Simulation summary

DFT (r2SCAN) run on Ba-Pd-Cu compound Ba3Pd2Cu2 in C2/m, (010)-oriented surface, 6.6 Å film finished: work function = 2.72 eV
DFT-PBEsol run on titanium nickel phosphide TiNiP in Pnma, (001)-oriented surface, 3.4 Å film finished: work function = 3.65 eV